{"formula": "Cd3Hg2S3Se2", "sg": "C2", "case": "(100) surface, 14.1 Å film", "xc": "DFT-LDA", "valence band maximum below the vacuum level [eV]": 5.9}
{"formula": "monoclinic ordered In0.2Al0.8As0.6Sb0.4", "sg": "Cm", "case": "(010) face, 4.2-Å-thick slab", "xc": "hybrid DFT (HSE06)", "valence band maximum below the vacuum level [eV]": 5.7}
{"formula": "monoclinic Ag2GeHgS3Te", "sg": "Cm", "case": "(010) face, 12.0-Å-thick slab", "xc": "r2SCAN+D3(BJ)", "valence band maximum below the vacuum level [eV]": 5.9}
{"formula": "tetragonal lithium chloride (LiCl)", "sg": "P4_2/mnm", "case": "(110) face, 11.6-Å-thick slab", "xc": "DFT-LDA", "valence band maximum below the vacuum level [eV]": 6.1}
{"formula": "rhombohedral PbPo2Sn", "sg": "R-3m", "case": "(11-20) face, 9.2-Å-thick slab", "xc": "hybrid DFT (HSE06)", "valence band maximum below the vacuum level [eV]": 4.6}
{"formula": "monoclinic AsGa2In2N3", "sg": "Cm", "case": "(010) face, 8.5-Å-thick slab", "xc": "DFT (PBEsol)", "valence band maximum below the vacuum level [eV]": 4.8}
{"formula": "orthorhombic dibarium silicide (Ba2Si)", "sg": "Pnma", "case": "(001) face, 10.0-Å-thick slab", "xc": "optB88-vdW", "valence band maximum below the vacuum level [eV]": 2.2}
{"formula": "Na2Cu2ZrS4", "sg": "C2/m", "case": "(010) surface, 7.4 Å film", "xc": "DFT (PBEsol)", "valence band maximum below the vacuum level [eV]": 4.8}
{"formula": "rhombohedral As4HgIn4Se", "sg": "R3m", "case": "(11-20) face, 8.6-Å-thick slab", "xc": "HISS", "valence band maximum below the vacuum level [eV]": 5.7}
{"formula": "TlFeBr3", "sg": "Pnma", "case": "(001) surface, 15.1 Å film", "xc": "DFT (r2SCAN)", "valence band maximum below the vacuum level [eV]": 5.0}
{"formula": "Mg3S2Se", "sg": "Immm", "case": "(100) surface, 5.6 Å film", "xc": "DFT (r2SCAN)", "valence band maximum below the vacuum level [eV]": 4.8}
{"formula": "trigonal LaO6PtSb", "sg": "P312", "case": "(11-20) face, 7.9-Å-thick slab", "xc": "hybrid DFT (HSE06)", "valence band maximum below the vacuum level [eV]": 6.9}
{"formula": "cubic ordered RbMg0.5Cd0.5F3", "sg": "Fm-3m", "case": "(110) face, 9.0-Å-thick slab", "xc": "HSE12s", "valence band maximum below the vacuum level [eV]": 8.9}
{"formula": "CaMgP2Sr", "case": "(110)-oriented film, ca. 8 Å thick, in the ordered crystal's own setting, outermost Ca sites occupied by Hg", "xc": "DFT (r2SCAN)", "valence band maximum below the vacuum level [eV]": 3.9}
{"formula": "tetragonal Fr2NbRbTe4", "sg": "I-42m", "case": "(100) face, 18.4-Å-thick slab", "xc": "vdW-DF-cx", "remark": "doubtful: the cells may differ in a second way, such as a distortion that only some of them made, so their differences needn't come from the stated change", "valence band maximum below the vacuum level [eV]": 4.8}
{"formula": "tetragonal AuKTe2", "sg": "P4/mbm", "case": "(100) face, 8.0-Å-thick slab", "xc": "WC", "valence band maximum below the vacuum level [eV]": 5.3}
{"formula": "trigonal AsAuHLa", "sg": "P3m1", "case": "(11-20) face, 13.0-Å-thick slab", "xc": "hybrid DFT (HSE06)", "valence band maximum below the vacuum level [eV]": 4.2}
{"formula": "tetragonal GeO4Ti", "sg": "I-4m2", "case": "(100) face, 9.3-Å-thick slab", "xc": "r2SCAN+SOC", "valence band maximum below the vacuum level [eV]": 7.2}
{"formula": "monoclinic ordered Mg0.5Cd0.25Zn0.25Se", "sg": "Cm", "case": "(010) face, 6.3-Å-thick slab", "xc": "r2SCAN+D3(BJ)", "valence band maximum below the vacuum level [eV]": 6.2}
{"formula": "monoclinic CsSe3Te", "sg": "P2_1/c", "case": "(001) face, 13.1-Å-thick slab", "xc": "hybrid DFT (HSE06)", "valence band maximum below the vacuum level [eV]": 4.2}
{"formula": "monoclinic AsITe", "sg": "P2_1/m", "case": "freestanding sheet, 2-layer", "xc": "HISS+SOC", "valence band maximum below the vacuum level [eV]": 5.9}
{"formula": "tetragonal ordered In0.8Ga0.2As", "sg": "I-4m2", "case": "(100) face, 8.5-Å-thick slab", "xc": "BEEF-vdW", "valence band maximum below the vacuum level [eV]": 5.1}
{"formula": "monoclinic Al2O7Si2", "sg": "C2/m", "case": "(010) face, 8.1-Å-thick slab", "xc": "r2SCAN+D3(BJ)", "valence band maximum below the vacuum level [eV]": 7.9}
{"formula": "InSiTe3", "case": "freestanding sheet", "xc": "DFT (PBEsol)", "valence band maximum below the vacuum level [eV]": 5.2}